Calculated properties

HSE06 (partly with r²SCAN force constants) + T-matrix and Boltzmann transport gives a substitutional Pb impurity at the Si site in β-silicon nitride in No. 176 (neutral, defect concentration 1 × 10²⁰ cm⁻³) (remark: the same calculation in r2SCAN missed its lab check; this method makes the pure crystal's conductivity far too high) an average inverse relaxation time for phonon-defect scattering at 2 THz of 33 ns⁻¹, an average inverse relaxation time for phonon-defect scattering at 3 THz of 650 ns⁻¹, an average inverse relaxation time for phonon-defect scattering at 4 THz of 240 ns⁻¹, an average inverse relaxation time for phonon-defect scattering at 6 THz of 110 ns⁻¹, an average inverse relaxation time for phonon-defect scattering at 8 THz of 160 ns⁻¹ and an average inverse relaxation time for phonon-defect scattering at 12 THz of 140 ns⁻¹.
RPBE on r²SCAN geometries gives vacancy-assisted In migration in Hf (hafnium) in No. 194 (on the Hf sublattice, in a pair with one Hf vacancy) (remark: not checked against measurements) an activation energy for migration within the (001) plane of 0.90 eV, an upper bound on the migration barrier for three-dimensional diffusion of 1.03 eV, an energy of the highest solute–vacancy exchange transition state above the lowest-energy solute–vacancy pair of 0.90 eV and a solute–vacancy binding energy (positive = attractive) of 0.10 eV.
HSE06 predicts that near-interface Ga vacancy in a pseudomorphic In₀.₅Ga₀.₅As/InP(001) heterostructure (5.2 Å into the In0.5Ga0.5As from interface 1, at a site bonded to 4 As, Fermi level at the VBM of In0.5Ga0.5As, against α-Ga) (remark: one site in one model; the defect moves or rebonds away from this site; not converged with the cell's size; a hybrid's energy for a metal is a doubtful reference; not checked against measurements) has a ΔEf, charge state +1 of 2.66 eV.
DD-RSH-CAM gives As on S's site in Ge4Se3S in P-1 (an ordered alloy) (remark: may be too deep; this method missed its lab check) a (0/-) defect level above the top of the valence band of 0.20 eV.
TASK on r²SCAN geometries gives InGaZnO4 (R3m) with Ge on 11.1% of the Zn sites (1.4×10²¹ cm⁻³) (crystal with Ga and Zn in separate layers, periodic array of neutral dopants, at the undoped r2SCAN lattice, site symmetry m, no spin-orbit coupling) (remark: not checked against measurements) an electron Fermi energy (EF − Ec) with the donors replaced by host atoms and their electrons compensated by jellium of 1.814 eV.
DD-PBE0 predicts that interstitial H in non-crystalline Ga-Sn oxide of metal ratio Ga:Sn = 1:1 (remark: a learned potential made the glass; leaves out levels buried in the valence band) has a site-to-site spread (SD) of the occupied H Kohn-Sham eigenvalue, charge state -1 of 0.24 eV.
PBEsol on HSE06 geometries predicts that the Sr–Ta complex (Sr_Hf–Ta_Hf) in HfO₂ (hafnium oxide) in No. 29 (charge -2, spin 1/2, about C1 symmetry, nucleus: Hf with 7 O at 2.03 to 2.25 Å, 3.37 Å from the atom with the most spin) (remark: hardly checked against measurements for such a metal; the electron may be partly the host's own; the isotropic part lacks core polarization) has a ¹⁷⁷Hf Fermi contact hyperfine interaction of 9.15 MHz and a dipolar ¹⁷⁷Hf hyperfine coupling constant T (A∥ = a_iso + 2T) of -0.42 MHz.
r²SCAN+rVV10 predicts that dicobalt hexacarbonyl tert-butylacetylene adsorbed on amorphous Al2O3 with 7.2 F per nm² (intact molecule, surface coverage 0.45 nm^-2) (remark: one small patch, and a learned potential made the glass; the surface is metastable, as it has a lower form) has an energy cost of deforming the surface to its adsorbed geometry of 0.38 eV, an E(adsorbate in adsorbed geometry) − E(relaxed free adsorbate) of 0.23 eV, an E_int between the deformed adsorbate and surface of -1.94 eV and a nonlocal dispersion component of E_ads of -0.66 eV.
r²SCAN ΔSCF on HSE06 geometries predicts that an O atom (bonded to 2 Al at 1.77 to 1.88 Å and 1 Ga at 1.85 Å; 4.7 Å from the defect's centre; 0.5 Å into the amorphous Al2O3 from the interface) at an O vacancy (charge 0; 1.4 Å into the amorphous InGaZn4O7 from the interface) in a stack of a-Al₂O₃-coated a-InGaZn₄O₇ (remark: atoms' shifts narrowly missed their lab check; one small model of the interface) has an O 1s binding energy shift relative to the average inside the defect-free amorphous Al₂O₃ of 0.67 eV.
transition-state theory on ωB97M-V//r²SCAN+rVV10 with a CCSD(T) cluster correction predicts that the reaction O-Sb(OEt)2* + H2O → O-Sb(OH)(OEt)* + EtOH (co-reactant's ligand exchange; following O-H* + Sb(OEt)3 → O-Sb(OEt)2* + EtOH; the grafted Sb is bonded to one O of the surface) on SiO₂(101) surface (α-cristobalite) bearing 4.9 OH/nm² as single silanols (cell cross-section 1.63 nm² parallel to the surface) (remark: r2SCAN+rVV10 missed its lab check on barriers) has a log10 of the number of barrier crossings per second per free site from the gas at 1 Torr, 100 °C of -2.6, a log10 of the number of barrier crossings per second per free site from the gas at 1 Torr, 200 °C of -1.7, a log10 of the number of barrier crossings per second per free site from the gas at 1 Torr, 300 °C of -1.1, a log10 of the number of barrier crossings per second per free site from the gas at 1 Torr, 400 °C of -0.6, a base-10 logarithm of the rate constant (s⁻¹) at 100 °C, with the adsorbed state as the initial state of -0.3 and a base-10 logarithm of the rate constant (s⁻¹) at 200 °C, with the adsorbed state as the initial state of 2.5.
BEEF-vdW on rev-vdW-DF2 geometries gives an ordered monolayer of the phosphonic acid C12H24F3O3P (R-PO(OH)2 → RPO3H* + ½ H2, R = 12,12,12-trifluorododecyl) on bare Ni(111) (3.21 molecules per nm², 1 per cell) (remark: not checked against measurements) a monolayer formation energy per molecule from the uncoated substrate and the vapor (negative values favorable) of -1.90 eV and a bare-surface work function Φ0 of 5.28 eV.
r²SCAN with HSE06 band edges predicts that Ir on Bi's site in Aurivillius-phase SrBi2Ta2O9 in Cmc21 (in the growth that favours it most, with chemical potentials relative to the elements of 0 eV for Ir and -1.24 eV for Bi) (remark: an unsure finite-size correction; not checked against measurements) has a defect formation energy of the +6 charge state for EF at the valence band edge of -5.19 eV.
r²SCAN-D4/SMD//B3LYP-D4 with no outer waters gives aqueous complex formation ([Cu(C₃H₄N₂)₂(H₂O)₄]^2+ + C₃H₄N₂ = [Cu(C₃H₄N₂)₃(H₂O)₂]^2+ + 2 H₂O) (ligand, in any protonation state: imidazole) (remark: the same calculation in ωB97M-V/SMD missed its lab check; the method's mean absolute error on like measurements is 10.1 log units) a log10 of the complex formation constant at 25 °C of 5.9.
r²SCAN+rVV10 predicts that a surface Si atom (bonded to 4 Ni and Si, and to N of the adsorbate; level with the adsorbate-free surface's top heavy atom; one of 3 alike) beside intact adsorbed W(NtBu)2(NMe2)2 on pristine NiSi(010) in the Pnma setting with b as the smallest lattice parameter (θ = 0.44 nm⁻²) (remark: the thin slab distorts; the surface is metastable, as it has a lower form; partly dissociated, with a bond stretched by over 18%) has a Si-Ni bond length (min) of 2.25 Å, a largest bonded Si–Ni distance of 2.38 Å, a Si–Si bond length of 2.45 Å and a Si–N bond length to the adsorbate of 1.87 Å.
DD-PBE0 on r²SCAN geometries predicts that an Ni atom inserted into amorphous Ta₃N₅ (q = 0, ensemble mean over amorphous models, lowest-energy site in each) (remark: not checked against measurements; a learned potential made the glass; charge or spin leaves the guest in some cells; an electronic state is unsure) has a solution energy relative to a free Ni atom of -4.12 eV.
r²SCAN on r²SCAN+rVV10 geometries gives a surface Ti atom (bonded to 8 Si, and to Cl of the adsorbate; level with the adsorbate-free surface's top heavy atom; one of 2 alike) beside reacted SiMe2Cl2 (split into C2H6ClSi (on Si and Ti) and Cl (on Ti)) on bare C54-TiSi2(001) (coverage 0.64 per nm²) (remark: the thin slab distorts; the surface is metastable, as it has a lower form; other products may be lower) a net Bader charge of the titanium atom in the ground state of 1.29 e, a final-state Bader charge of Ti, including the core-hole charge of 0.89 e and an initial-state ΔBE(Ti 2p3/2) range across like atoms (max − min) of 0.22 eV.
r²SCAN ΔSCF on r²SCAN+rVV10 geometries gives a Cl atom (bonded to 3 Cu of the surface; one of 2 alike) of the adsorbed product of the step MoCl4* → MoCl3* + Cl* (earlier: MoCl5 dissociates at its bond to Cl) on bare Cu(111) slab (θ = 1.14 nm⁻²) (remark: its lab check passed, but had no case like this; the product may have lower forms) an EB(Cl 2p3/2) (EF = 0, calibrated to one experimental line) of 198.29 eV.
HSE06 ΔSCF on r²SCAN geometries gives an In atom (with a share of the trapped electrons; neighbours O at 2.15, 2.15, 2.19 and 2.59 Å; nearest metal In at 2.78 Å; 3.63 Å from the defect) at interstitial H (charge -1; as a hydroxyl; nearest metals Zn at 2.4 Å, In at 2.5 Å, Zn at 2.8 Å, Zn at 2.8 Å and Zn at 2.9 Å) in amorphous InZnO_x (In/Zn = 2/1) (remark: not checked against measurements; a learned potential made the glass; it may ionize in a larger cell; metals trap two of the electrons, and in HSE06 such forms are almost never as stable as charge +1; includes a lasting rearrangement of the glass; without the cell's charged background, about 0.2 eV higher per unit of positive charge) an EB(In 3d) − ⟨EB(In 3d, defect-free film)⟩ of -0.27 eV.
PBEsol gives diffusion of tungsten in bulk rhodium (remark: the same calculation in r2SCAN missed its lab check) an energy difference between substitutional W and the most stable state of W there of 0.00 eV and an energy of the W–vacancy complex on Rh sites above the most stable W configuration there of 1.96 eV.
HSE06 predicts that the In–vacancy complex (In_Ga–V_N) in wurtzite gallium nitride (charge +2, spin 1/2, about Cs symmetry, nucleus: N with 3 Ga at 1.92 to 1.95 Å and 1 In at 2.11 Å, 2.11 Å from the atom with the most spin) has a nitrogen-14 hyperfine interaction tensor eigenvalue closest to zero of 2.35 MHz, a principal component of A(¹⁴N) with the second-largest magnitude of 2.37 MHz, a principal ¹⁴N hyperfine coupling constant of largest magnitude of 10.4 MHz and a core polarisation term of the ¹⁴N isotropic HFCC of -2.58 MHz.
r²SCAN+rVV10 gives the clean (2×2) adatom-reconstructed Si(111) surface, with rest atoms, after uptake of 11.7 Cl atoms/nm² (simulation cell with a 1.53 nm² cross-section parallel to the surface) (remark: a rebuilt layer, which a real surface needn't reach; from a provisional projection) an initial (pre-modification) average ICOHP of the surviving Si–Si back bonds of a lifted surface Si that gains 3 Cl from the added atoms of -4.29 eV and an average back-bond ICOHP after modification (intact bonds to Si only, lifted surface Si coordinated to 3 added Cl) of -4.99 eV.
r²SCAN+rVV10//rev-vdW-DF2 gives solid C19H46N3SbSi3 (SMILES CC(C)(C)[N]1[Sb]2[N](C(C)(C)C)[Si](C)(C)C([Si]1(C)C)[Si](C)(C)[N]2C(C)(C)C) (molecular crystal, space group P21/c, 4 formula units per primitive cell) (remark: the same calculation in rev-vdW-DF2 missed its lab check on differences between like compounds) a sublimation energy excluding zero-point and thermal contributions of 142.7 kJ/mol and a subl. enthalpy (298 K, ΔE_static − 2RT approximation) of 137.8 kJ/mol.
HSE06 predicts that a substitutional N impurity at the O site in hexagonal lanthanum oxide (M_tot = 1 μ_B at q = 0, M_tot = 0 μ_B at q = -1) (remark: such energies were too low in their lab check) has an Eem^vert (e⁻ capture, initial q = 0) of 2.05 eV and a vertical excitation energy from the defect level to the CBM, initial charge state -1 of 3.80 eV.
HISS predicts that a substitutional C impurity at the O site in ordered Hf₀.₅Zr₀.₅O₂ in No. 7 (O position, neighbour shell 2 Hf + 2 Zr averaging 2.19 Å, spin moment 1 μB at q = -1, 0 μB at q = -2) (remark: one charge is never the lowest (negative U); the host also self-traps holes; such values missed their lab check) has a 0 K emission peak width (FWHM) for capture of a VBM hole by the -2 charge state of 0.51 eV.